First-principles data

Ca2Pt2In (space group C2/c), (100) surface, 9.7 Å film / optB88-vdW / workfunction 3.44 eV
Ta2N (space group P-31m) / LDA / average DOS within approximately ±0.4 eV of the Fermi level 0.365 states/eV per atom
Ti3Ta2C4 (space group No. 12) / r²SCAN / average DOS within approximately ±0.4 eV of the Fermi level 0.317 states/eV per atom
Cu2ZnBr4 (space group No. 121), (101) surface plane, 10.0 Å slab / PBEsol / electron affinity (EA) 3.84 eV
Ag2ZnSnS3Te (space group No. 1) / r²SCAN50 / calculated largest Eg near the Fermi energy 3.456 eV / calculated energy gap between occupied and unoccupied states 3.456 eV
Ag3Zn2Al6 (space group No. 166), Ga_Al (next to 9 Al and 3 Zn), 1 of 24 replaced / PBEsol / average DOS within approximately ±0.4 eV of the Fermi level 0.334 states/eV per atom
MgHg3Se2Te2 (space group No. 35), neutral Hg_Mg, simulation box of 32 atoms / PBEsol / calculated energy gap between occupied and unoccupied states 0.000 eV
MgCdTi2N4 (space group No. 7) / optB88-vdW / CBM effective mass 1.25 m₀
Ta6NbWC4N4 (space group No. 42) / HSE06 (remark: doubtful: it includes the strain energy of another functional's geometry) / mixing energy relative to Ta3NbC2N2 and Ta3WC2N2 in the Pmm2 structure -2.267 meV per atom
perovskite YGaO3 / r²SCAN+D3(BJ) / calculated Eg 4.91 eV
HfZr3S7Se (space group P3m1), Sc substituting for Zr (site 1 of 3), 1 in 9 / r²SCAN+D3(BJ) (remark: doubtful) / calculated largest Eg near the Fermi energy 0.753 eV
BaNb6AgO9 (space group No. 24), distant dopant pair / SevenNet-0 (machine-learned potential) / binding energy Eb of the defect pair (negative for attraction) 0.189 eV
VPt4 (space group I4/m), (110) surface, 13.0 Å film / PBEsol / E_surf 2.56 J/m2
CaBiO2Cl (space group No. 11), (010) surface plane, 4.1 Å slab / vdW-DF3-opt1 / ionization potential 6.38 eV
MgLa2 (space group No. 123) / r²SCAN / volume 33.6 Å³/atom
Y2VIr3 (space group No. 166), neutral Y_Ir, 24-atom supercell, referenced to the pure elements / optB88-vdW (remark: doubtful: it includes the strain energy of another functional's geometry) / defect formation enthalpy ΔHf 3.43 eV